First-principles data

We ran rev-vdW-DF2 on MnTi2Se6 (P-31m) (remark: the magnetic order is undecided) and found that its magnetic moment is 0.30 Bohr magnetons per atom.

When CoGaSn2Sb3 (P1) is calculated with r2SCAN+rVV10 (remark: the magnetic order is undecided), the magnetic moment is 0.02 Bohr magnetons per atom.

We ran r2SCAN meta-GGA on CuVO3 (R-3c) and found that its magnetic moment is 0.00 Bohr magnetons per atom.

We ran r2SCAN meta-GGA on manganese silicon nitride (Pna21) and found that its magnetic moment is 0.00 Bohr magnetons per atom.